First-principles data

At the MACE-MPA-0 (machine-learned potential) level, Ca2Ir4ZnGa3 (P-4m2) shows a bulk modulus of 106 GPa. According to DFT-HSE06, a (100) film of Sr2RhCuO6 (thickness of about 10 Å, with substitution of the outermost O by N) (remark: doubtful) has a theoretical band gap of 0.7 eV. At the DFT-r2SCAN level, Mo substituting for Si in SiC2N4 (Pn-3m) (1 in 8) shows a lattice constant a of 6.708 Å, a mean distance from the doped site to its 4 nearest neighbours of 1.919 Å and a change in volume per atom of 3.026 %. According to DFT-PBEsol, a neutral Cs interstitial (Cs_i) in elpasolite Cs2NaFeCl6 (supercell of 30 atoms) has a net spin moment of the cell of 14 μB and a largest spin moment on one atom of 3.811 μB.